Computed values

r2SCAN run on amorphous In-Zn oxide (In:Zn = 1:2), Zn atom (bonded to 4 O; 2.83 Å from the defect) at an O vacancy (charge 0; the missing O was bonded to 1 In and 3 Zn; nearest metals Zn at 1.6 Å, In at 1.6 Å, Zn at 2.2 Å, Zn at 2.8 Å and In at 3.3 Å) (remark: not checked against measurements; a learned potential made the glass; it may ionize in a larger cell; with the core hole its sign may differ) finished: Zn 1s BE shift (initial state only) vs. mean Zn BE of the defect-free film = 0.05 eV, initial-state contribution to the Zn 1s binding energy shift, referenced to the same atom with no defect present = 0.03 eV
r2SCAN run on non-crystalline Ga-Zn oxide of metal composition Ga:Zn = 2:1, Zn atom (bonded to 4 O; 3.41 Å from the defect) at an O vacancy (charge +2; the missing O was bonded to 2 Ga and 1 Zn; nearest metals Zn at 2.2 Å, Ga at 2.9 Å, Ga at 3.4 Å, Ga at 3.4 Å and Zn at 3.4 Å) (remark: not checked against measurements; a learned potential made the glass; includes a lasting rearrangement of the glass; without the cell's charged background, about 0.2 eV higher per unit of positive charge; with the core hole its sign may differ) finished: Zn 1s BE shift (initial state only) vs. mean Zn BE of the defect-free film = -0.57 eV, initial-state contribution to the Zn 1s binding energy shift, referenced to the same atom with no defect present = 0.02 eV
r2SCAN run on amorphous Ga-Zn oxide (Ga:Zn = 1:5), Zn atom (bonded to 4 O and 1 H; to 4 O without the defect; 2.23 Å from the defect) at an O vacancy holding one H (charge -1; as H on metal; the missing O was bonded to 2 Ga and 1 Zn; nearest metals Ga at 1.4 Å, Ga at 1.6 Å, Zn at 1.7 Å, Zn at 3.2 Å and Zn at 3.3 Å) (remark: not checked against measurements; a learned potential made the glass; it may ionize in a larger cell; metals trap two of the electrons, and in HSE06 such forms are almost never as stable as charge +1; without the cell's charged background, about 0.2 eV higher per unit of positive charge; with the core hole its sign may differ) finished: Zn 1s BE shift (initial state only) vs. mean Zn BE of the defect-free film = -0.34 eV, initial-state contribution to the Zn 1s binding energy shift, referenced to the same atom with no defect present = -0.34 eV
r2SCAN run on non-crystalline Ga-Zn oxide of metal composition Ga:Zn = 1:2, Zn atom (bonded to 4 O; 3.55 Å from the defect) at interstitial H (charge -1; as a hydroxyl; nearest metals Zn at 2.4 Å, Ga at 2.6 Å, Zn at 2.6 Å, Ga at 2.6 Å and Zn at 3.0 Å) (remark: not checked against measurements; a learned potential made the glass; metals trap two of the electrons, and in HSE06 such forms are almost never as stable as charge +1; without the cell's charged background, about 0.2 eV higher per unit of positive charge; with the core hole its sign may differ) finished: Zn 1s BE shift (initial state only) vs. mean Zn BE of the defect-free film = -0.06 eV, initial-state contribution to the Zn 1s binding energy shift, referenced to the same atom with no defect present = 0.06 eV
r2SCAN run on amorphous InGaZnO4 cooled from the melt at 270 K/ps, Zn atom (bonded to 4 O; 2.58 Å from the defect) at interstitial H (charge +1; as a hydroxyl; nearest metals Zn at 2.6 Å, In at 2.6 Å, In at 2.7 Å, Zn at 2.9 Å and Ga at 3.2 Å) (remark: not checked against measurements; a learned potential made the glass; includes a lasting rearrangement of the glass; without the cell's charged background, about 0.2 eV higher per unit of positive charge; with the core hole its sign may differ) finished: Zn 1s BE shift (initial state only) vs. mean Zn BE of the defect-free film = 0.20 eV, initial-state contribution to the Zn 1s binding energy shift, referenced to the same atom with no defect present = 0.13 eV
r2SCAN run on amorphous In-Ga-Zn oxide (In:Ga:Zn = 2:1:3), Zn atom (bonded to 4 O; to 5 O without the defect; 2.10 Å from the defect) at an O vacancy (charge +2; the missing O was bonded to 1 In, 1 Ga and 2 Zn; nearest metals Zn at 2.1 Å, Zn at 2.3 Å, In at 2.4 Å, Ga at 2.4 Å and Zn at 3.3 Å) (remark: not checked against measurements; a learned potential made the glass; without the cell's charged background, about 0.2 eV higher per unit of positive charge; with the core hole its sign may differ) finished: Zn 1s BE shift (initial state only) vs. mean Zn BE of the defect-free film = 0.50 eV, initial-state contribution to the Zn 1s binding energy shift, referenced to the same atom with no defect present = 0.85 eV
r2SCAN run on non-crystalline In-Zn oxide of metal composition In:Zn = 1:3, Zn atom (bonded to 5 O; to 4 O without the defect; 3.35 Å from the defect) at interstitial H (charge -1; as H on metal; nearest metals Zn at 1.6 Å, Zn at 1.9 Å, In at 2.2 Å, Zn at 3.0 Å and Zn at 3.1 Å) (remark: not checked against measurements; a learned potential made the glass; usually not the lowest form at this charge; without the cell's charged background, about 0.2 eV higher per unit of positive charge; with the core hole its sign may differ) finished: Zn 1s BE shift (initial state only) vs. mean Zn BE of the defect-free film = -0.31 eV, initial-state contribution to the Zn 1s binding energy shift, referenced to the same atom with no defect present = -0.58 eV
r2SCAN run on non-crystalline In-Zn oxide of metal composition In:Zn = 1:5, Zn atom (bonded to 4 O; 3.51 Å from the defect) at an O vacancy (charge +2; the missing O was bonded to 1 In and 3 Zn; nearest metals Zn at 2.0 Å, Zn at 2.2 Å, Zn at 2.5 Å, In at 2.6 Å and In at 3.3 Å) (remark: not checked against measurements; a learned potential made the glass; without the cell's charged background, about 0.2 eV higher per unit of positive charge; with the core hole its sign may differ) finished: Zn 1s BE shift (initial state only) vs. mean Zn BE of the defect-free film = 0.24 eV, initial-state contribution to the Zn 1s binding energy shift, referenced to the same atom with no defect present = 0.26 eV
r2SCAN run on amorphous In-Zn oxide (In:Zn = 1:1), Zn atom (bonded to 5 O; to 4 O without the defect; 3.86 Å from the defect) at an O vacancy (charge +2; the missing O was bonded to 4 In; nearest metals In at 2.3 Å, In at 2.5 Å, In at 2.7 Å, In at 2.8 Å and Zn at 3.1 Å) (remark: not checked against measurements; a learned potential made the glass; includes a lasting rearrangement of the glass; without the cell's charged background, about 0.2 eV higher per unit of positive charge; with the core hole its sign may differ) finished: Zn 1s BE shift (initial state only) vs. mean Zn BE of the defect-free film = -0.05 eV, initial-state contribution to the Zn 1s binding energy shift, referenced to the same atom with no defect present = 0.12 eV
r2SCAN run on amorphous oxide with a metal composition of In:Ga:Zn = 1:3:6, Zn atom (bonded to 4 O; 3.39 Å from the defect) at an O vacancy holding one H (charge +1; as H on metal; the missing O was bonded to 1 In, 1 Ga and 2 Zn; nearest metals Zn at 1.9 Å, Zn at 2.0 Å, Ga at 2.4 Å, In at 2.4 Å and Zn at 2.9 Å) (remark: not checked against measurements; a learned potential made the glass; without the cell's charged background, about 0.2 eV higher per unit of positive charge; with the core hole its sign may differ) finished: Zn 1s BE shift (initial state only) vs. mean Zn BE of the defect-free film = -0.01 eV, initial-state contribution to the Zn 1s binding energy shift, referenced to the same atom with no defect present = 0.25 eV
r2SCAN run on amorphous In-Ga-Zn oxide (In:Ga:Zn = 1:1:2), Zn atom (bonded to 4 O; 3.94 Å from the defect) at interstitial H (charge -1; as H on metal; nearest metals Ga at 1.6 Å, In at 2.2 Å, Zn at 2.6 Å, Zn at 2.7 Å and Ga at 3.6 Å) (remark: not checked against measurements; a learned potential made the glass; usually not the lowest form at this charge; includes a lasting rearrangement of the glass; without the cell's charged background, about 0.2 eV higher per unit of positive charge; with the core hole its sign may differ) finished: Zn 1s BE shift (initial state only) vs. mean Zn BE of the defect-free film = -0.21 eV, initial-state contribution to the Zn 1s binding energy shift, referenced to the same atom with no defect present = -0.10 eV